DFT results

BaGeK2Se4 (space group I-42m) | r2SCAN+rVV10 | average QTAIM atomic volume of K: 20.9 Å3 | average QTAIM atomic volume of Ba: 28.4 Å3 | average QTAIM atomic volume of Ge: 15.9 Å3 | average QTAIM atomic volume of Se: 37.8 Å3
MnSbSe5Sn2 (space group Cmc2_1) | r2SCAN+rVV10 | average QTAIM atomic volume of Mn: 12.8 Å3 | average QTAIM atomic volume of Sn: 24.8 Å3 | average QTAIM atomic volume of Sb: 23.8 Å3 | average QTAIM atomic volume of Se: 28.8 Å3
Cu3AmS3 (space group P-31m) | r2SCAN | average QTAIM atomic volume of Cu: 12.7 Å3 | average QTAIM atomic volume of Am: 19.7 Å3 | average QTAIM atomic volume of S: 22.7 Å3
BiO6Re2 (space group C2/c) | r2SCAN | average QTAIM atomic volume of Bi: 19.0 Å3 | average QTAIM atomic volume of Re: 10.2 Å3 | average QTAIM atomic volume of O: 11.7 Å3
MnNiO8P2 (space group R3) | r2SCAN+U | average QTAIM atomic volume of Ni: 9.5 Å3 | average QTAIM atomic volume of Mn: 6.6 Å3 | average QTAIM atomic volume of P: 2.8 Å3 | average QTAIM atomic volume of O: 14.3 Å3
La3NiIr (space group C2/m) | r2SCAN | average QTAIM atomic volume of La: 28.9 Å3 | average QTAIM atomic volume of Ni: 26.4 Å3 | average QTAIM atomic volume of Ir: 33.2 Å3
F3InZn (space group Pm-3m) | r2SCAN | average QTAIM atomic volume of Zn: 8.6 Å3 | average QTAIM atomic volume of In: 22.8 Å3 | average QTAIM atomic volume of F: 12.8 Å3
MgRu3Ta2 (space group P4/mmm) | r2SCAN | average QTAIM atomic volume of Mg: 5.3 Å3 | average QTAIM atomic volume of Ta: 13.0 Å3 | average QTAIM atomic volume of Ru: 20.8 Å3
Fe5Ti4Zn (space group P4/mmm) | r2SCAN | average QTAIM atomic volume of Ti: 10.2 Å3 | average QTAIM atomic volume of Fe: 16.1 Å3 | average QTAIM atomic volume of Zn: 13.2 Å3
BaGa4O7 (space group Pmn2_1) | r2SCAN | average QTAIM atomic volume of Ba: 26.7 Å3 | average QTAIM atomic volume of Ga: 8.7 Å3 | average QTAIM atomic volume of O: 15.6 Å3
F7ScV (space group Cmcm) | r2SCAN+U | average QTAIM atomic volume of Sc: 8.2 Å3 | average QTAIM atomic volume of V: 6.5 Å3 | average QTAIM atomic volume of F: 13.8 Å3
AsGeK (space group P6_3mc) | r2SCAN+rVV10 | average QTAIM atomic volume of K: 22.0 Å3 | average QTAIM atomic volume of Ge: 27.5 Å3 | average QTAIM atomic volume of As: 30.8 Å3
Ag6GaInSr2 (space group C2/m) | r2SCAN | average QTAIM atomic volume of Sr: 21.9 Å3 | average QTAIM atomic volume of Ag: 25.7 Å3 | average QTAIM atomic volume of In: 27.7 Å3 | average QTAIM atomic volume of Ga: 21.2 Å3
CrCsP2S4Se3 (space group C2) | r2SCAN+rVV10 | average QTAIM atomic volume of Cs: 37.6 Å3 | average QTAIM atomic volume of Cr: 10.2 Å3 | average QTAIM atomic volume of P: 12.3 Å3 | average QTAIM atomic volume of Se: 31.8 Å3 | average QTAIM atomic volume of S: 30.1 Å3
Rh2TaV (space group P4/mmm) | r2SCAN | average QTAIM atomic volume of Ta: 13.5 Å3 | average QTAIM atomic volume of V: 10.2 Å3 | average QTAIM atomic volume of Rh: 17.6 Å3
Hf3Zr4Fe2 (space group P-1) | r2SCAN | average QTAIM atomic volume of Hf: 19.6 Å3 | average QTAIM atomic volume of Zr: 19.8 Å3 | average QTAIM atomic volume of Fe: 21.1 Å3
B2Mo2Sc (space group P4/mbm) | r2SCAN | average QTAIM atomic volume of Sc: 9.2 Å3 | average QTAIM atomic volume of Mo: 15.1 Å3 | average QTAIM atomic volume of B: 10.0 Å3
NdRu2B2 (space group Fddd) | r2SCAN | average QTAIM atomic volume of Nd: 18.9 Å3 | average QTAIM atomic volume of Ru: 17.6 Å3 | average QTAIM atomic volume of B: 10.0 Å3
Ge2O12STa2 (space group Cc) | r2SCAN | average QTAIM atomic volume of Ge: 7.9 Å3 | average QTAIM atomic volume of Ta: 9.2 Å3 | average QTAIM atomic volume of S: 3.5 Å3 | average QTAIM atomic volume of O: 16.8 Å3
Ir2Pt4V5 (space group Pbam) | r2SCAN | average QTAIM atomic volume of V: 9.4 Å3 | average QTAIM atomic volume of Ir: 17.6 Å3 | average QTAIM atomic volume of Pt: 19.0 Å3
AuBr6Rb3 (space group Immm) | r2SCAN+rVV10 | average QTAIM atomic volume of Rb: 28.7 Å3 | average QTAIM atomic volume of Au: 27.3 Å3 | average QTAIM atomic volume of Br: 38.8 Å3
FeGeSr (space group P4/nmm) | r2SCAN+rVV10 | average QTAIM atomic volume of Sr: 20.9 Å3 | average QTAIM atomic volume of Fe: 15.1 Å3 | average QTAIM atomic volume of Ge: 31.1 Å3
Nb4CoAs (space group P4/mcc) | r2SCAN | average QTAIM atomic volume of Nb: 16.3 Å3 | average QTAIM atomic volume of Co: 14.5 Å3 | average QTAIM atomic volume of As: 18.2 Å3
AgPt9Zn2 (space group P4/mmm) | r2SCAN | average QTAIM atomic volume of Pt: 16.5 Å3 | average QTAIM atomic volume of Ag: 13.3 Å3 | average QTAIM atomic volume of Zn: 9.7 Å3